Crystal	Symmetry	Case	Theory	Result
Co2NiCu3Sn6	R-3	at 16 GPa	r2SCAN+SOC	calculated energy gap 0.00 eV
Cu2CaGeTe4	No. 121	(100) biaxial strain, ε = -0.8%	DFT (LDA)	E_strained − E_unstrained 0.335 meV per atom; average in-plane stress (tensile positive) -0.231 GPa